First-principles data

Task: estimate the RPBE ΔSCF on r²SCAN+rVV10 geometries result for a surface Ru atom (bonded to 9 Ru, and to Mo of the adsorbate; 1.1 Å below the adsorbate-free surface's top heavy atom) beside intact adsorbed Mo(C6H6)2 on Ru(0001)-p(2×2)-O (θ = 1/4, hcp sites) (adsorbed at an areal density of 0.99/nm²) (remark: its lab check passed, but had no case like this; partly dissociated, with a bond stretched by over 18%; at best metastable, as a reacted form is lower; a bond of the surface opens).
Answer: core-level Ru 3d5/2 binding energy (from the Fermi level, calibrated to one measured line) 279.99 eV and core-level Ru 3d5/2 binding-energy shift (relative to the substrate's own line) 0.00 eV